PET-OMAD-S (machine-learned potential) run on Sr2CuSi in R3m, (11-20) surface, 8.3 Å film finished: surface energy = 0.7 J m⁻²
r2SCAN run on NaIO3 in Pnma, (100) surface, 12.8 Å film finished: surface energy = 0.4 J m⁻²
HSEsol run on Y₄PdZn₂Al(101̄0) slab in R3̄m, 5.7 Å thick (remark: doubtful: it includes the strain energy of another functional's geometry) finished: surface energy = 1.3 J m⁻²
LDA run on In₃Se(101̄0) slab in R3̄m, 6.8 Å thick (remark: doubtful: it includes the strain energy of another functional's geometry) finished: surface energy = 0.4 J m⁻²
GAM run on Cd5S2Te3 in Imm2, (100) surface, 6.6 Å film (remark: doubtful: it includes the strain energy of another functional's geometry) finished: surface energy = 0.2 J m⁻²
r2SCAN+SOC run on orthorhombic tricopper germanide(001) slab, 9.0 Å thick (remark: doubtful: it includes the strain energy of another functional's geometry) finished: surface energy = 1.0 J m⁻²
vdW-DF-cx run on Sr₂InSn(110) slab in Fm3̄m, 5.6 Å thick (remark: doubtful: it includes the strain energy of another functional's geometry) finished: surface energy = 0.6 J m⁻²
r2SCAN run on Hf₅MnRh₄(110) slab in P4/mmm, 9.0 Å thick (remark: doubtful) finished: surface energy = 1.6 J m⁻²
r2SCAN run on Ti4AgZn in P4/mmm, (110) surface, 8.3 Å film finished: surface energy = 2.1 J m⁻²
r2SCAN+D3(BJ)-ATM run on ZrPd₂Al₅(100) slab in I4/mmm, 10.2 Å thick finished: surface energy = 1.9 J m⁻²
PET-OMAD-S (machine-learned potential) run on Pt₅Al(100) slab in C2/m, 22.9 Å thick finished: surface energy = 1.7 J m⁻²
HSE06 run on CrGe₂(001) slab in Pnma, 8.2 Å thick (remark: doubtful: it includes the strain energy of another functional's geometry) finished: surface energy = 0.8 J m⁻²
PBEsol run on yttrium disilicide (YSi₂) in P6/mmm, (101̄1)-oriented surface, 10.4 Å thick finished: surface energy = 0.8 J m⁻²
r2SCAN+rVV10 run on anatase-type TaNO(110) slab, 9.7 Å thick finished: surface energy = 2.1 J m⁻²
HSE12 run on Hf₄ZrC₂N₃(100) slab in C2/m, 18.6 Å thick (remark: doubtful: it includes the strain energy of another functional's geometry) finished: surface energy = 2.9 J m⁻²
PBEsol run on MnP-type platinum monogermanide(110) slab in Pnma, 7.8 Å thick finished: surface energy = 1.4 J m⁻²
HSE06 run on MnFeS₃(110) slab in P2₁/m, 11.2 Å thick (remark: doubtful: it includes the strain energy of another functional's geometry) finished: surface energy = 1.0 J m⁻²
PET-MAD-S 1.6 (machine-learned potential) run on ScNbGe(001) slab in I4/mmm, 22.2 Å thick finished: surface energy = 1.1 J m⁻²
PET-OMat-S+D3(BJ) (machine-learned potential) run on K₂HgGeSe₄(100) slab in I4̄2m, 4.0 Å thick finished: surface energy = 0.4 J m⁻²
r2SCAN run on Hf₆PtTe₂(101̄0) slab in P6̄2m, 6.6 Å thick finished: surface energy = 1.3 J m⁻²
BLYP run on MgScNiCu(110) slab in F4̄3m, 6.6 Å thick (remark: doubtful: it includes the strain energy of another functional's geometry) finished: surface energy = 0.9 J m⁻²
r2SCAN run on In₃As₂Sb(110) slab in Cmc2₁, 4.3 Å thick finished: surface energy = 0.4 J m⁻²
r2SCAN run on Ta₈Mo(101) slab in I4/mmm, 12.3 Å thick finished: surface energy = 2.9 J m⁻²
PET-OMat-S (machine-learned potential) run on SrGeV₂O₈(100) slab in C2/m, 12.6 Å thick finished: surface energy = 1.6 J m⁻²
vdW-DF-cx run on VSnS4 in P21/c, (001) surface, 6.2 Å film (remark: doubtful: it includes the strain energy of another functional's geometry) finished: surface energy = 0.5 J m⁻²
AM05 run on InI2 in Pnna, (001) surface, 5.5 Å film (remark: doubtful: it includes the strain energy of another functional's geometry) finished: surface energy = 0.0 J m⁻²
LDA run on HgAs₂(112̄0) slab in P3̄m1, 11.1 Å thick (remark: doubtful: it includes the strain energy of another functional's geometry) finished: surface energy = 0.5 J m⁻²
HSE06 run on Ag2HgGeSe2Te2 in Fmm2, (110) surface, 15.3 Å film (remark: doubtful: it includes the strain energy of another functional's geometry) finished: surface energy = 0.2 J m⁻²
HSE12s run on ditantalum silicide (Ta₂Si) in Pnma, (100)-oriented surface, 13.4 Å thick (remark: doubtful: it includes the strain energy of another functional's geometry) finished: surface energy = 3.6 J m⁻²
MACE-MPA-0 (machine-learned potential) run on VW₈(100) slab in I4/mmm, 9.4 Å thick finished: surface energy = 4.2 J m⁻²
PBEsol run on Cd₂ZnSe₃(110) slab in Cmc2₁, 8.2 Å thick finished: surface energy = 0.3 J m⁻²
PBEsol+D3(BJ) run on cadmium(II) telluride (CdTe) in Pnma, (100)-oriented surface, 14.1 Å thick (remark: doubtful: it includes the strain energy of another functional's geometry) finished: surface energy = 0.3 J m⁻²